Calculated properties

BEEF-vdW predicts that monoclinic Lu2TaNbSe8 (P2, No. 3) (remark: doubtful: the cell and its end members may not have kept one structure) has a LuTaSe4–LuNbSe4 mixing energy (P2/c endmembers as reference) of 0.239 meV atom⁻¹.